Computed values

We ran r2SCAN meta-GGA on Si at the Al position (Si_Al) in corundum (aluminum(III) oxide) (net spin 0 μB at charge -1 and 1 μB at charge -2) (remark: it has rearranged away from the named sites; from an extrapolated curve; such values missed their lab check) and found that its relaxation energy (charge -2, from the geometry of charge -1) is 2.55 eV and its Huang Rhys factor (charge -2, from the geometry of charge -1) is 56.
When an O atom (bonded to 1 In and 2 Ga; 3.62 Å from the defect) at interstitial H (charge +1; as a hydroxyl; nearest metals In at 2.4 Å, Ga at 2.4 Å, Ga at 2.5 Å, In at 2.6 Å and In at 3.8 Å) in amorphous ternary oxide containing indium and gallium in a mole ratio of 1 to 1 is calculated with HSE06 on r2SCAN geometries (remark: such values missed their lab check; a learned potential made the glass), the quadrupole coupling C_Q of ¹⁷O is 3.67 MHz.
We ran r2SCAN+rVV10 with HSE06 band edges on Ca at the Al position (Ca_Al) in cubic In₃AlAs₄ (P4̄3m, #215) (an ordered alloy, with the pure elements as reservoirs) (remark: not converged with the cell's size; not checked against measurements) and found that its formation energy with Fermi level in mid gap is 0.12 eV and its most stable charge with Fermi level in mid gap is -1 e.
When an O atom (bonded to 2 Ga and 1 Zn; to 3 Ga and 1 Zn without the defect; 3.68 Å from the defect) at interstitial H (charge -1; as a hydroxyl; nearest metals Ga at 2.3 Å, Ga at 2.6 Å, Ga at 2.7 Å, Zn at 3.0 Å and Ga at 3.2 Å) in amorphous ternary oxide containing gallium and zinc in a mole ratio of 5 to 1 is calculated with HSE06 on r2SCAN geometries (remark: such values missed their lab check; a learned potential made the glass; metals trap two of the electrons; includes a lasting rearrangement of the glass), the quadrupole coupling C_Q of ¹⁷O is 5.27 MHz.